We ran TASK on interstitial O near the interface of amorphous SiO2 on amorphous InGaZnO4 (model 2) (5.2 Å into the amorphous InGaZnO4 from interface 2, bonded to 1 O at charge +2, bonded to 1 Si + 2 Zn at charge -2) (remark: one site in one model; a metastable level in HSE06; the glass itself may hold the carrier; the defect moves or rebonds away from this site; its depth differs with its charge; the same calculation in HSE06 missed its lab check) and found that its trap energy ET − EV for the 0/-1 transition, with respect to the a-InGaZnO4 valence band is 0.30 eV.